First-principles data

Q: What does ωB97M-V//r2SCAN+rVV10 give for the reaction O-H* + YCp3 → O-Y(C5H5)2* + CpH (first ligand exchange) on α-cristobalite SiO2(101) with single silanols (one OH per surface Si) at 4.9 per nm² (1.63 nm² cell) (remark: not checked against measurements)?
A: The adsorption energy prior to reaction, negative for binding is -1.53 eV, the energy of the separated products relative to the separated reactants is -0.77 eV, the best-site reaction energy including product desorption, from separated reactants to separated products (best of the sites found) is -1.14 eV, the energy change from separated reactants to products still adsorbed on the surface is -1.50 eV and the energy required to desorb the gaseous product is 0.73 eV.